We ran r²SCAN+rVV10 on rhombohedral strontium lead tin sulfide (Sr3Pb3SnS8) (R-3m) and found that its distance to the next valence band is 0.23 eV.
When hexagonal La2Pd2SbAs (P-6m2) is calculated with r2SCAN, the wavelength (dip in reflectance) is 480 nm and the reflectance (dip in reflectance) is 39 %.
When Sr3Co2TiO9 (C2) is calculated with r²SCAN+U (remark: metallic, and in good metals electrons carry most of the heat), the bulk over shear modulus is 1.63, the longitudinal sound speed is 6.70 km/s, the transverse sound speed is 3.90 km/s, the mean sound speed is 4.32 km/s, the Debye temperature is 568 K and the minimum lattice thermal conductivity is 1.6 W/(m K).
We ran r2SCAN on Y2AlSi3 (Fmmm) and found that its resistivity times mean free path along worst axis is 17.9 ×10⁻¹⁶ Ω m².
We ran r²SCAN+rVV10 on monoclinic potassium sodium uranium telluride (K3NaU2Te6) (C2/m) and found that its energy of formation is -1.2 eV per atom.
When Cs2Au2SnS4 (Fddd) is calculated with r²SCAN+rVV10, the bulk over shear modulus is 2.22, the longitudinal sound speed is 2.36 km/s, the transverse sound speed is 1.25 km/s, the mean sound speed is 1.40 km/s, the Debye temperature is 135 K and the minimum lattice thermal conductivity is 0.28 W/(m K).
We ran r²SCAN+rVV10 on monoclinic C6H10N18O4 (P2_1/c) and found that its electrons per atom (filled shells, N 2p) is 3.2 and its band centre from the valence band top (filled shells, N 2p) is -4.70 eV.
When monoclinic hafnium tin fluoride (HfSnF6) (P2/c) is calculated with r²SCAN+rVV10, the bulk over shear modulus is 1.87, the longitudinal sound speed is 3.70 km/s, the transverse sound speed is 2.07 km/s, the mean sound speed is 2.30 km/s, the Debye temperature is 289 K and the minimum lattice thermal conductivity is 0.78 W/(m K).
When monoclinic Pb2CdO2F2 (C2/m) is calculated with r²SCAN+SOC, the valence spin splitting is 0.00 meV, the valence spin splitting coefficient α is 0.00 eV Å, the conduction spin splitting is 0.00 meV and the conduction spin splitting coefficient α is 0.00 eV Å.
When tetragonal Sc-Pd-Al compound ScPd5Al (P4/mmm) is calculated with r2SCAN, the bulk modulus is 151 GPa.
When tetragonal Sr-Ag-Al compound Sr2AgAl7 (P4mm) is calculated with r2SCAN, the volume is 22 Å³ per atom.
When tetragonal La-Cu-Zn compound LaCu4Zn8 (I4/mmm) is calculated with r2SCAN, the mean Bader charge (La) is 1.40 e, the mean Bader charge (Cu) is -0.29 e and the mean Bader charge (Zn) is -0.03 e.
We ran r2SCAN on trigonal ZrTiCSe (P-3m1) and found that its plasma frequency is 2.57 eV, its rms Fermi velocity is 4.65 ×10⁵ m/s, its resistivity times mean free path is 37.3 ×10⁻¹⁶ Ω m², its lowest plasma frequency is 2.00 eV, its highest plasma frequency is 2.81 eV and its resistivity times mean free path along best axis is 31.1 ×10⁻¹⁶ Ω m².
We ran r2SCAN on rhombohedral Sc-Ni-In compound Sc3Ni8In (R3m) and found that its colour CIELAB (L*) is 80, its colour CIELAB (a*) is 3, its colour CIELAB (b*) is 3 and its colour CIELAB (C*) is 4.
When Ni7B3 (P63mc) is calculated with r2SCAN, the resistivity times mean free path along worst axis is 21.9 ×10⁻¹⁶ Ω m².
When trigonal Ca2Ga2O2Se3 (P-3m1) is calculated with r²SCAN+rVV10, the energy above hull is 70 meV/atom, the cohesive energy is 4.59 eV/atom and the density is 4.35 g/cm³.
When AuCrSnSe3 (Cmcm) is calculated with r2SCAN, the resistivity times mean free path along worst axis is 156 ×10⁻¹⁶ Ω m² and the spin polarisation of current is 82 %.
When monoclinic ScGe3Te6 (P2_1/m) is calculated with r²SCAN+rVV10, the states at the Fermi level per eV per atom of its element (Sc 3d) is 0.10, the states at the Fermi level per eV per atom of its element (Ge 4s) is 0.053, the states at the Fermi level per eV per atom of its element (Ge 4p) is 0.043, the states at the Fermi level per eV per atom of its element (Te 5s) is 0.004 and the states at the Fermi level per eV per atom of its element (Te 5p) is 0.18.
When rhombohedral thallium barium indium iodide (TlBa2InI6) (R3) is calculated with r²SCAN+rVV10, the band centre from the valence band top (filled shells, In 5s) is -2.60 eV, the electrons per atom (filled shells, In 5p) is 1.0, the electrons per atom (filled shells, I 5p) is 5.6 and the band centre from the valence band top (filled shells, I 5p) is -1.93 eV.
When V3AsN (Cmcm) is calculated with r2SCAN, the elastic constant (C44) is 61.4 GPa, the elastic constant (C55) is 103 GPa and the elastic constant (C66) is 126 GPa.
We ran r2SCAN on Ca3Mn2Cu2As4 (P-3m1) and found that its quadrupole coupling size (Cu) is 49.0 MHz and its highest NQR line (Cu) is 24.5 MHz.
When tetragonal calcium nickel oxide (CaNiO3) (I4/mcm) is calculated with r²SCAN+U, the resistivity times mean free path along worst axis is 23.8 ×10⁻¹⁶ Ω m² and the spin polarisation of current is 100 %.
When ScNpMoO6 (P42nm) is calculated with HSE06, the computed band gap is 1.9 eV.
We ran r2SCAN on tetragonal cobalt iridium silicide (CoIrSi) (P4/nmm) and found that its nearest neighbours (Co–Si) is 2.32 Å and its nearest neighbours (Ir–Si) is 2.34 Å.